Crystal, System, Theory, Remark, Result
single H2 molecule on pristine unsupported hexagonal BL SiO2, -, rev-vdW-DF2 on r²SCAN+rVV10 geometries, r2SCAN+rVV10 missed its lab check on the few such cases measured, energy of the physisorbed state relative to the separated adsorbate and surface -0.060 eV; intrapore well energy relative to the isolated guest -0.086 eV
electron-impact dissociative attachment of CH2=CHCN gas producing CHCHCN + H⁻, parent molecule: acrylonitrile, CCSD(T)//ωB97X-D3(BJ), not checked against measurements, thermodynamic threshold energy at 0 K 4.11 eV